Simulation summary

NbN (Fm-3m), in uniaxial strain normal to (111), lateral lattice held / GGA-PBEsol (remark: not checked against measurements; in r2SCAN the structure is unstable, or nearly so, even before it's strained; another distortion may set in much earlier; earlier instabilities weren't tested) / theoretical strength σ_th without Poisson contraction (uniaxial strain, first Cauchy stress peak): 85.6 GPa / engineering strain corresponding to the ideal tensile strength: 54 %